Relaxed structures from a DFT study of the ligand transfer F* + SiH2Cl2 → Cl* + SiH2FCl, which hands Cl to a top Ga atom (originally bonded to 3 F and 2 O) on fluorinated β-Ga2O3(010), with 11.6 F per nm²

They can include metastable forms and reference structures, such as a clean host or a free molecule. Learned potentials proposed many of the starting structures, and made any amorphous part.

A slab (Cl2F32Ga48H2O56Si), relaxed in r2SCAN+rVV10 with the first 48 atoms held:
141
Lattice="11.595 0 0 -2.9132 11.8541 0 0 0 27.5" pbc="T T F"
F 0.421 1.846 6.002
F 6.207 1.847 6.006
F 2.45 10.017 6.001
F 8.243 10.016 6
F 1.438 5.93 6.186
F 7.235 5.929 6.186
F 4.337 5.929 6.371
F 10.134 5.93 6.371
Ga 0.072 5.023 7.224
Ga 5.868 5.022 7.224
Ga 2.802 6.839 7.224
Ga 8.6 6.838 7.224
F 1.545 0.019 7.572
F 7.342 0.02 7.572
Ga 1.18 1.976 7.566
Ga 6.975 1.976 7.567
O 1.456 3.825 7.609
F 4.438 3.794 7.647
O 7.253 3.825 7.608
F 10.237 3.793 7.646
O 1.418 8.035 7.608
O 7.216 8.034 7.609
F -1.565 8.067 7.646
F 4.232 8.066 7.645
Ga 1.692 9.885 7.566
Ga 7.489 9.884 7.566
F 1.327 11.842 7.574
F 7.126 11.844 7.573
O 0.003 5.939 8.832
O 2.871 5.923 8.832
O 5.801 5.938 8.832
O 8.669 5.922 8.832
O 2.711 2.022 8.922
O 8.508 2.022 8.923
Ga 2.882 4.02 8.894
Ga 8.68 4.019 8.893
Ga -0.009 7.841 8.893
Ga 5.79 7.84 8.894
O 0.161 9.838 8.921
O 5.959 9.839 8.92
Ga 4.268 1.071 9.055
Ga 10.066 1.071 9.054
O 0.104 1.823 9.086
O 5.9 1.823 9.087
O 2.77 10.037 9.085
O 8.567 10.038 9.085
Ga -1.396 10.79 9.053
Ga 4.402 10.79 9.053
Ga -0.035 4.845 10.315
Ga 5.764 4.849 10.323
Ga 2.906 7.016 10.317
Ga 8.712 7.011 10.321
O 4.158 3.97 10.375
O 9.954 3.968 10.373
O -1.284 7.901 10.374
O 4.516 7.889 10.375
O 1.54 3.848 10.469
O 7.333 3.844 10.47
O 1.338 8.023 10.47
O 7.134 8.006 10.468
O 4.267 0.075 10.609
O 10.064 0.058 10.586
Ga 1.345 1.858 10.561
Ga 7.131 1.852 10.565
Ga 1.531 10.017 10.567
Ga 7.33 10.001 10.56
O -1.391 11.801 10.583
O 4.41 11.796 10.586
O 0.059 5.885 11.843
Ga 2.99 4.078 11.89
Ga 8.772 4.071 11.886
O 5.857 5.855 11.874
O 2.807 5.995 11.859
O 8.605 5.985 11.858
Ga -0.107 7.801 11.891
Ga 5.697 7.771 11.887
O 2.794 2.083 11.995
O 8.589 2.081 11.98
O 0.087 9.789 11.991
O 5.887 9.768 11.982
Ga 10.162 1.079 12.128
O 0.172 1.96 12.076
O 5.968 1.957 12.089
O 2.693 9.924 12.09
O 8.506 9.889 12.074
Ga -1.49 10.779 12.122
Ga 4.316 10.772 12.125
Ga 4.364 1.071 12.185
O 4.181 4.133 13.405
O 10.012 4.113 13.359
Ga 5.836 4.832 13.406
Ga 0.035 4.879 13.37
Ga 2.821 7.029 13.376
Ga 8.616 6.985 13.397
O -1.346 7.734 13.371
O 4.463 7.748 13.361
O 1.586 3.925 13.489
O 7.411 3.906 13.532
O 7.066 7.943 13.526
O 1.259 7.956 13.522
O 1.461 0.01 13.612
Ga 1.455 1.906 13.553
Ga 7.256 1.896 13.561
Ga 7.231 9.94 13.554
Ga 1.436 9.983 13.592
O 4.38 11.849 13.615
O 7.225 11.841 13.615
O 4.336 0.035 13.723
F -0.098 2.144 14.8
F 5.745 2.13 14.806
O 8.687 2.103 14.84
O -0.001 9.743 14.843
F 3.006 9.673 14.774
F 8.786 9.707 14.809
O 2.871 2.148 14.855
Ga 8.943 3.949 14.879
Ga 2.995 4.004 14.874
F 0.113 5.937 14.864
F 5.919 5.939 14.872
F 8.597 5.912 14.885
F 2.841 5.96 14.884
Ga -0.258 7.9 14.878
Ga 5.54 7.887 14.877
O 5.822 9.73 14.859
Ga 10.072 0.906 15.223
Ga -1.39 10.942 15.214
Ga 4.445 10.928 15.222
Ga 4.274 0.988 15.366
F 11.583 0.001 16.075
F 3 11.767 16.092
F 4.298 4.136 16.277
F -0.104 11.842 16.262
F 5.832 11.846 16.263
F 9.7 4.09 16.449
F -0.95 7.731 16.472
F 4.802 7.709 16.454
Cl 1.719 4.164 16.969
Cl 4.569 1.844 17.668
Si 3.62 3.783 17.953
H 4.46 4.898 18.416
H 2.93 3.288 19.167

A slab (Cl2F32Ga48H2O56Si), relaxed in r2SCAN+rVV10 with the first 48 atoms held:
141
Lattice="11.595 0 0 -2.9132 11.8541 0 0 0 27.5" pbc="T T F"
F 0.421 1.846 6.002
F 6.207 1.847 6.006
F 2.45 10.017 6.001
F 8.243 10.016 6
F 1.438 5.93 6.186
F 7.235 5.929 6.186
F 4.337 5.929 6.371
F 10.134 5.93 6.371
Ga 0.072 5.023 7.224
Ga 5.868 5.022 7.224
Ga 2.802 6.839 7.224
Ga 8.6 6.838 7.224
F 1.545 0.019 7.572
F 7.342 0.02 7.572
Ga 1.18 1.976 7.566
Ga 6.975 1.976 7.567
O 1.456 3.825 7.609
F 4.438 3.794 7.647
O 7.253 3.825 7.608
F 10.237 3.793 7.646
O 1.418 8.035 7.608
O 7.216 8.034 7.609
F -1.565 8.067 7.646
F 4.232 8.066 7.645
Ga 1.692 9.885 7.566
Ga 7.489 9.884 7.566
F 1.327 11.842 7.574
F 7.126 11.844 7.573
O 0.003 5.939 8.832
O 2.871 5.923 8.832
O 5.801 5.938 8.832
O 8.669 5.922 8.832
O 2.711 2.022 8.922
O 8.508 2.022 8.923
Ga 2.882 4.02 8.894
Ga 8.68 4.019 8.893
Ga -0.009 7.841 8.893
Ga 5.79 7.84 8.894
O 0.161 9.838 8.921
O 5.959 9.839 8.92
Ga 4.268 1.071 9.055
Ga 10.066 1.071 9.054
O 0.104 1.823 9.086
O 5.9 1.823 9.087
O 2.77 10.037 9.085
O 8.567 10.038 9.085
Ga -1.396 10.79 9.053
Ga 4.402 10.79 9.053
Ga 5.765 4.844 10.316
Ga -0.034 4.851 10.322
Ga 2.906 7.016 10.317
Ga 8.709 7.009 10.322
O 4.159 3.967 10.372
O 9.957 3.969 10.374
O -1.283 7.894 10.374
O 4.512 7.893 10.373
O 1.539 3.848 10.471
O 7.335 3.843 10.471
O 1.337 8.021 10.47
O 7.134 8.008 10.467
O 4.265 0.075 10.608
O 10.065 0.059 10.587
Ga 1.342 1.857 10.565
Ga 7.134 1.853 10.564
Ga 1.528 10.016 10.565
Ga 7.33 10.001 10.558
O -1.394 11.802 10.585
O 4.411 11.798 10.585
Ga 2.987 4.077 11.884
Ga 8.786 4.069 11.892
O 0.061 5.877 11.859
O 5.864 5.865 11.857
O 2.809 5.992 11.856
O 8.606 5.981 11.859
Ga -0.108 7.797 11.894
Ga 5.689 7.778 11.886
O 2.792 2.084 12
O 8.592 2.082 11.981
O 0.082 9.791 11.987
O 5.882 9.768 11.978
Ga 10.165 1.079 12.129
O 5.97 1.949 12.087
O 0.172 1.966 12.084
O 2.69 9.923 12.088
O 8.503 9.892 12.075
Ga -1.493 10.783 12.126
Ga 4.311 10.773 12.123
Ga 4.362 1.071 12.181
O 4.22 4.113 13.366
O 10.016 4.116 13.379
Ga 5.858 4.85 13.385
Ga 0.05 4.873 13.393
Ga 2.806 7.024 13.376
Ga 8.613 6.99 13.392
O -1.355 7.745 13.364
O 4.455 7.733 13.365
O 1.606 3.922 13.523
O 7.413 3.901 13.53
O 7.056 7.939 13.522
O 1.244 7.957 13.515
O 1.455 0.014 13.618
Ga 1.451 1.916 13.57
Ga 7.254 1.892 13.556
Ga 7.225 9.94 13.55
Ga 1.428 9.977 13.586
O 4.374 11.848 13.612
O 7.221 11.841 13.616
O 4.323 0.03 13.716
F -0.111 2.145 14.817
F 5.709 2.12 14.799
O 8.676 2.098 14.841
O -0.008 9.743 14.842
F 2.996 9.669 14.769
O 5.813 9.73 14.846
F 8.773 9.702 14.804
O 2.851 2.147 14.884
Ga 3.112 3.989 14.86
Ga 8.924 3.951 14.886
F 0.075 5.939 14.885
F 2.746 5.942 14.854
F 5.896 5.923 14.872
F 8.577 5.92 14.877
Ga -0.276 7.901 14.879
Ga 5.539 7.884 14.877
Ga 10.062 0.901 15.226
Ga -1.403 10.934 15.215
Ga 4.441 10.922 15.218
Ga 4.251 0.965 15.361
F 3.004 11.769 16.078
F 8.666 11.847 16.076
F -0.106 11.827 16.273
F 5.829 11.839 16.264
F 3.892 4.291 16.414
H 6.387 3.735 16.534
F 9.554 4.106 16.506
F 4.849 7.723 16.473
F -1.018 7.761 16.454
Cl 4.476 1.781 17.699
Si 5.896 3.355 17.859
H 5.249 4.387 18.671
Cl 7.443 2.529 18.886

A slab (Cl2F32Ga48H2O56Si), relaxed in r2SCAN+rVV10 with the first 48 atoms held:
141
Lattice="11.595 0 0 -2.9132 11.8541 0 0 0 27.5" pbc="T T F"
F 0.421 1.846 6.002
F 6.207 1.847 6.006
F 2.45 10.017 6.001
F 8.243 10.016 6
F 1.438 5.93 6.186
F 7.235 5.929 6.186
F 4.337 5.929 6.371
F 10.134 5.93 6.371
Ga 0.072 5.023 7.224
Ga 5.868 5.022 7.224
Ga 2.802 6.839 7.224
Ga 8.6 6.838 7.224
F 1.545 0.019 7.572
F 7.342 0.02 7.572
Ga 1.18 1.976 7.566
Ga 6.975 1.976 7.567
O 1.456 3.825 7.609
F 4.438 3.794 7.647
O 7.253 3.825 7.608
F 10.237 3.793 7.646
O 1.418 8.035 7.608
O 7.216 8.034 7.609
F -1.565 8.067 7.646
F 4.232 8.066 7.645
Ga 1.692 9.885 7.566
Ga 7.489 9.884 7.566
F 1.327 11.842 7.574
F 7.126 11.844 7.573
O 0.003 5.939 8.832
O 2.871 5.923 8.832
O 5.801 5.938 8.832
O 8.669 5.922 8.832
O 2.711 2.022 8.922
O 8.508 2.022 8.923
Ga 2.882 4.02 8.894
Ga 8.68 4.019 8.893
Ga -0.009 7.841 8.893
Ga 5.79 7.84 8.894
O 0.161 9.838 8.921
O 5.959 9.839 8.92
Ga 4.268 1.071 9.055
Ga 10.066 1.071 9.054
O 0.104 1.823 9.086
O 5.9 1.823 9.087
O 2.77 10.037 9.085
O 8.567 10.038 9.085
Ga -1.396 10.79 9.053
Ga 4.402 10.79 9.053
Ga 5.764 4.843 10.316
Ga -0.033 4.851 10.323
Ga 2.907 7.017 10.315
Ga 8.711 7.009 10.321
O 4.157 3.967 10.375
O 9.957 3.969 10.38
O -1.281 7.893 10.374
O 4.513 7.894 10.371
O 1.539 3.848 10.472
O 7.335 3.842 10.473
O 1.336 8.021 10.47
O 7.135 8.006 10.464
O 4.265 0.078 10.61
O 10.066 0.059 10.586
Ga 1.342 1.86 10.565
Ga 7.132 1.855 10.564
Ga 1.526 10.018 10.565
Ga 7.33 10 10.557
O -1.395 11.804 10.584
O 4.412 11.799 10.584
Ga 2.985 4.079 11.891
Ga 8.787 4.07 11.897
O 0.053 5.875 11.863
O 5.861 5.861 11.858
O 2.806 5.994 11.853
O 8.606 5.98 11.858
Ga -0.105 7.799 11.893
Ga 5.693 7.775 11.883
O 2.791 2.086 12
O 8.593 2.085 11.979
O 0.085 9.797 11.985
O 5.885 9.767 11.974
Ga 10.165 1.079 12.126
O 5.97 1.947 12.093
O 0.169 1.971 12.086
O 2.69 9.924 12.084
O 8.507 9.885 12.068
Ga -1.493 10.783 12.124
Ga 4.313 10.768 12.118
Ga 4.359 1.071 12.187
O 4.207 4.115 13.384
O 9.997 4.129 13.414
Ga 0.039 4.874 13.398
Ga 5.842 4.853 13.389
Ga 2.806 7.037 13.367
Ga 8.617 6.997 13.386
O 4.458 7.737 13.356
O -1.352 7.753 13.36
O 1.594 3.922 13.526
O 7.396 3.9 13.533
O 7.056 7.936 13.513
O 1.239 7.961 13.506
Ga 7.232 9.932 13.545
O 1.458 0.014 13.616
Ga 1.453 1.916 13.568
Ga 7.259 1.88 13.552
Ga 1.43 9.981 13.586
O 4.384 11.838 13.61
O 7.233 11.833 13.605
O 4.334 0.035 13.728
F -0.109 2.148 14.829
F 5.741 2.11 14.832
O 8.695 2.092 14.818
F 2.73 5.965 14.838
O -0.001 9.748 14.845
F 3 9.657 14.753
O 5.828 9.723 14.846
F 8.78 9.701 14.797
O 2.853 2.144 14.872
Ga 3.083 3.998 14.877
Ga 8.859 3.96 14.893
F 0.061 5.938 14.894
F 5.894 5.927 14.878
F 8.59 5.941 14.877
Ga -0.275 7.906 14.877
Ga 5.532 7.881 14.875
Ga 10.072 0.891 15.21
Ga -1.397 10.935 15.215
Ga 4.451 10.904 15.214
Ga 4.244 0.972 15.374
F 3.037 11.735 16.09
F 8.675 11.842 16.072
F -0.107 11.831 16.281
F 5.853 11.834 16.258
F 3.733 4.309 16.467
F -1.02 7.766 16.45
F 4.803 7.75 16.455
H 6.285 3.944 16.621
F 9.112 4.086 16.622
H 7.43 1.886 17.454
Cl 4.567 1.808 17.659
Si 6.402 2.91 17.651
Cl 6.5 3.729 19.492

A slab (Cl2F32Ga48H2O56Si), relaxed in r2SCAN+rVV10 with the first 48 atoms held:
141
Lattice="11.595 0 0 -2.9132 11.8541 0 0 0 27.5" pbc="T T F"
F 0.421 1.846 6.002
F 6.207 1.847 6.006
F 2.45 10.017 6.001
F 8.243 10.016 6
F 1.438 5.93 6.186
F 7.235 5.929 6.186
F 4.337 5.929 6.371
F 10.134 5.93 6.371
Ga 0.072 5.023 7.224
Ga 5.868 5.022 7.224
Ga 2.802 6.839 7.224
Ga 8.6 6.838 7.224
F 1.545 0.019 7.572
F 7.342 0.02 7.572
Ga 1.18 1.976 7.566
Ga 6.975 1.976 7.567
O 1.456 3.825 7.609
F 4.438 3.794 7.647
O 7.253 3.825 7.608
F 10.237 3.793 7.646
O 1.418 8.035 7.608
O 7.216 8.034 7.609
F -1.565 8.067 7.646
F 4.232 8.066 7.645
Ga 1.692 9.885 7.566
Ga 7.489 9.884 7.566
F 1.327 11.842 7.574
F 7.126 11.844 7.573
O 0.003 5.939 8.832
O 2.871 5.923 8.832
O 5.801 5.938 8.832
O 8.669 5.922 8.832
O 2.711 2.022 8.922
O 8.508 2.022 8.923
Ga 2.882 4.02 8.894
Ga 8.68 4.019 8.893
Ga -0.009 7.841 8.893
Ga 5.79 7.84 8.894
O 0.161 9.838 8.921
O 5.959 9.839 8.92
Ga 4.268 1.071 9.055
Ga 10.066 1.071 9.054
O 0.104 1.823 9.086
O 5.9 1.823 9.087
O 2.77 10.037 9.085
O 8.567 10.038 9.085
Ga -1.396 10.79 9.053
Ga 4.402 10.79 9.053
Ga -0.032 4.847 10.319
Ga 5.76 4.849 10.323
Ga 2.907 7.01 10.321
Ga 8.703 7.014 10.318
O 4.156 3.968 10.379
O 9.956 3.97 10.374
O -1.286 7.891 10.373
O 4.513 7.891 10.374
O 1.538 3.844 10.472
O 7.335 3.852 10.468
O 1.334 8.012 10.469
O 7.132 8.014 10.469
O 4.267 0.06 10.588
O 10.058 0.062 10.586
Ga 1.346 1.85 10.562
Ga 7.138 1.86 10.56
Ga 1.531 10.003 10.563
Ga 7.333 10.006 10.561
O -1.391 11.79 10.601
O 4.404 11.801 10.587
Ga 2.984 4.066 11.903
Ga 8.782 4.083 11.888
O 0.065 5.87 11.861
O 5.861 5.873 11.863
O 2.813 5.983 11.858
O 8.606 5.996 11.861
Ga -0.114 7.784 11.886
Ga 5.686 7.787 11.891
O 2.792 2.076 11.982
O 8.587 2.092 11.981
O 0.082 9.774 11.991
O 5.877 9.777 11.978
Ga 4.366 1.081 12.131
Ga 10.158 1.088 12.124
O 0.179 1.948 12.083
O 5.966 1.971 12.077
O 2.704 9.893 12.08
O 8.5 9.903 12.079
Ga 4.305 10.78 12.128
Ga -1.489 10.784 12.165
O 4.219 4.126 13.391
O 10.016 4.125 13.367
Ga 0.067 4.843 13.385
Ga 5.854 4.866 13.398
Ga 2.826 6.992 13.388
Ga 8.613 7.01 13.389
O -1.343 7.745 13.378
O 4.455 7.746 13.375
O 1.626 3.906 13.53
O 7.413 3.92 13.53
O 1.27 7.941 13.52
O 7.056 7.957 13.526
O 7.251 0.016 13.616
O 10.102 0.008 13.612
Ga 1.443 1.889 13.573
Ga 7.247 1.917 13.554
Ga 1.426 9.948 13.562
Ga 7.216 9.963 13.551
O 1.421 11.846 13.62
O -1.455 11.837 13.686
O 2.885 2.103 14.816
F 5.698 2.14 14.801
O 8.665 2.124 14.844
F -0.12 2.179 14.777
F 2.988 9.714 14.812
F 8.756 9.732 14.781
O 5.795 9.761 14.841
Ga 3.143 3.951 14.913
Ga 8.935 3.971 14.881
F 0.106 5.927 14.865
F 2.783 5.932 14.879
F 5.904 5.948 14.878
F 8.588 5.94 14.88
Ga -0.222 7.883 14.862
Ga 5.542 7.912 14.885
O 0.019 9.728 14.86
Ga 4.268 0.913 15.226
Ga 10.041 0.927 15.222
Ga 4.409 10.957 15.226
Ga -1.379 10.912 15.325
F 5.795 0.004 16.081
F 11.504 0.069 16.071
F 2.941 0.021 16.274
F 8.651 0.019 16.262
F 9.627 4.13 16.475
F -0.895 7.64 16.482
F 4.884 7.754 16.494
H 8.262 8.065 16.736
Cl 3.931 4.081 16.897
F -1.676 9.997 17.13
Si 8.937 8.832 17.785
Cl 7.504 9.945 18.709
H -1.869 8.131 18.794

A slab (Cl2F32Ga48H2O56Si), relaxed in r2SCAN+rVV10 with the first 48 atoms held:
141
Lattice="11.595 0 0 -2.9132 11.8541 0 0 0 27.5" pbc="T T F"
F 0.421 1.846 6.002
F 6.207 1.847 6.006
F 2.45 10.017 6.001
F 8.243 10.016 6
F 1.438 5.93 6.186
F 7.235 5.929 6.186
F 4.337 5.929 6.371
F 10.134 5.93 6.371
Ga 0.072 5.023 7.224
Ga 5.868 5.022 7.224
Ga 2.802 6.839 7.224
Ga 8.6 6.838 7.224
F 1.545 0.019 7.572
F 7.342 0.02 7.572
Ga 1.18 1.976 7.566
Ga 6.975 1.976 7.567
O 1.456 3.825 7.609
F 4.438 3.794 7.647
O 7.253 3.825 7.608
F 10.237 3.793 7.646
O 1.418 8.035 7.608
O 7.216 8.034 7.609
F -1.565 8.067 7.646
F 4.232 8.066 7.645
Ga 1.692 9.885 7.566
Ga 7.489 9.884 7.566
F 1.327 11.842 7.574
F 7.126 11.844 7.573
O 0.003 5.939 8.832
O 2.871 5.923 8.832
O 5.801 5.938 8.832
O 8.669 5.922 8.832
O 2.711 2.022 8.922
O 8.508 2.022 8.923
Ga 2.882 4.02 8.894
Ga 8.68 4.019 8.893
Ga -0.009 7.841 8.893
Ga 5.79 7.84 8.894
O 0.161 9.838 8.921
O 5.959 9.839 8.92
Ga 4.268 1.071 9.055
Ga 10.066 1.071 9.054
O 0.104 1.823 9.086
O 5.9 1.823 9.087
O 2.77 10.037 9.085
O 8.567 10.038 9.085
Ga -1.396 10.79 9.053
Ga 4.402 10.79 9.053
Ga -0.032 4.848 10.319
Ga 5.759 4.85 10.323
Ga 2.907 7.011 10.321
Ga 8.704 7.014 10.319
O 4.156 3.969 10.379
O 9.956 3.97 10.374
O -1.285 7.891 10.374
O 4.512 7.891 10.375
O 1.538 3.844 10.472
O 7.335 3.853 10.468
O 1.334 8.012 10.469
O 7.132 8.015 10.47
O 4.267 0.058 10.587
O 10.057 0.061 10.585
Ga 1.347 1.849 10.562
Ga 7.138 1.86 10.559
Ga 1.53 10.002 10.563
Ga 7.333 10.005 10.561
O -1.392 11.789 10.601
O 4.403 11.801 10.586
Ga 2.984 4.068 11.902
Ga 8.78 4.083 11.887
O 0.066 5.869 11.86
O 5.859 5.874 11.863
O 2.815 5.985 11.859
O 8.605 5.996 11.862
Ga -0.114 7.783 11.889
Ga 5.685 7.787 11.893
O 2.791 2.075 11.981
O 8.585 2.092 11.978
O 0.082 9.775 11.991
O 5.877 9.776 11.979
Ga 4.365 1.079 12.13
Ga 10.157 1.089 12.122
O 0.179 1.947 12.081
O 5.964 1.971 12.075
O 2.704 9.89 12.081
O 8.499 9.906 12.081
Ga 4.305 10.778 12.127
Ga -1.489 10.784 12.165
O 4.217 4.123 13.39
O 10.015 4.123 13.364
Ga 0.066 4.841 13.385
Ga 5.853 4.864 13.396
Ga 2.826 6.995 13.389
Ga 8.616 7.007 13.393
O -1.343 7.748 13.377
O 4.458 7.746 13.384
O 1.627 3.905 13.528
O 7.413 3.92 13.525
O 1.268 7.942 13.522
O 7.06 7.958 13.53
Ga 7.216 9.967 13.55
O 7.249 0.017 13.613
O 10.099 0.011 13.611
Ga 1.443 1.889 13.571
Ga 7.243 1.919 13.55
Ga 1.424 9.945 13.563
O 1.42 11.844 13.619
O -1.46 11.837 13.689
O 2.885 2.102 14.813
F 5.698 2.143 14.798
O 8.657 2.124 14.844
F -0.12 2.18 14.773
F 2.99 9.713 14.816
F 8.751 9.74 14.797
O 5.795 9.764 14.839
Ga 3.139 3.951 14.912
Ga 8.935 3.971 14.879
F 0.114 5.921 14.862
F 2.793 5.935 14.881
F 5.898 5.941 14.876
F 8.582 5.934 14.881
Ga -0.231 7.881 14.873
Ga 5.557 7.909 14.886
O 0.022 9.728 14.862
Ga 4.269 0.915 15.224
Ga 10.035 0.936 15.217
Ga 4.406 10.959 15.221
Ga -1.369 10.91 15.324
F 5.792 0.006 16.079
F 11.479 0.076 16.081
F 2.939 0.025 16.274
F 8.646 0.017 16.265
F 9.645 4.112 16.467
F -0.936 7.636 16.462
F 4.99 7.763 16.531
Cl 3.92 4.076 16.899
H 8.19 8.179 16.852
F -1.694 10.049 17.151
Si 8.698 9.138 17.836
H 7.713 10.144 18.254
Cl 9.513 8.241 19.439
